Simulation summary

| formula | symmetry | case | method | electron affinity [eV] |
|---|---|---|---|---|
| gallium niobate(110) slab | I41md, #109 | 9.3 Å film | DFT-HSE06 | 4.8 |
| InGa4As4Sb(100) slab | Imm2, #44 | 8.3 Å film | N12 | 3.7 |